1. Bi₂BrISe₂ (Pm, #6), +2.4% [001] uniaxial strain, lateral dimensions fixed: HSE06+D3 average distance from each atom to its closest neighbor 2.895 Å, smallest first-neighbour distance of iodine 3.228 Å, d_max from I to its first coordination shell 3.363 Å
2. Al₂AsIn₂PSb₂ (Fmm2, #42), +2% [100] uniaxial strain, lateral dimensions fixed: HSE06 average distance from each atom to its closest neighbor 2.555 Å, smallest first-neighbour distance of phosphorus 2.460 Å, d_max from P to its first coordination shell 2.596 Å
3. HfPdAgSn (F-43m), on the lattice of HfPdAgAl: r2SCAN average distance from each atom to its closest neighbor 2.800 Å, average Sn-site bond length (8 nearest neighbors) 2.800 Å
4. O₄PbZn₂ (Fd3̄m, #227), using the Ni₂PbO₄ cell parameters: r2SCAN average distance from each atom to its closest neighbor 2.064 Å, average Zn-site bond length (6 nearest neighbors) 2.069 Å
5. SrRhF6 (R-3): r2SCAN average distance from each atom to its closest neighbor 1.981 Å, average Sr-site bond length (6 nearest neighbors) 2.443 Å
6. SrAg2Ge2 (I4/mmm), on the lattice of SrNi2Ge2: r2SCAN average distance from each atom to its closest neighbor 2.560 Å, average Ag-site bond length (4 nearest neighbors) 2.527 Å
7. VInSbF6 (P3), +2% biaxial strain in the (0001) plane, other dimensions held: r2SCAN+rVV10 average distance from each atom to its closest neighbor 2.078 Å, smallest first-neighbour distance of vanadium 2.037 Å, d_max from V to its first coordination shell 2.176 Å
8. Sc6P3TeSe2 (C2/m), on the lattice of Sc6As3TeSe2: r2SCAN average distance from each atom to its closest neighbor 2.685 Å, average P-site bond length (6 nearest neighbors) 2.659 Å
9. Mg2Si (Fm-3m), +3% biaxial strain in the (110) plane, other dimensions held: HSE06 average distance from each atom to its closest neighbor 2.774 Å, smallest first-neighbour distance of silicon 2.774 Å, d_max from Si to its first coordination shell 2.824 Å
10. LuZn (Pm3̄m, #221), using the ZrZn cell parameters: r2SCAN average distance from each atom to its closest neighbor 2.878 Å, average Lu-site bond length (8 nearest neighbors) 2.878 Å
11. Cl₃GeNa (R3c, #161), (0001) biaxial strain, ε∥ = +2.25%, ε⊥ = 0: r2SCAN average distance from each atom to its closest neighbor 2.450 Å, smallest first-neighbour distance of chlorine 2.368 Å, d_max from Cl to its first coordination shell 2.368 Å
12. AuIn3As2Te2 (P-4m2), +6.75% shear strain between [110] and [001]: r2SCAN average distance from each atom to its closest neighbor 2.673 Å, smallest first-neighbour distance of arsenic 2.649 Å, d_max from As to its first coordination shell 2.687 Å